Simulation summary

SrPbCa2Zn2S6 (Amm2) by B3PW91 (remark: doubtful: it includes the strain energy of another functional's geometry) => formation energy referenced to the Cmcm phases of PbCaZnS3 and SrCaZnS3 -0.623 meV atom⁻¹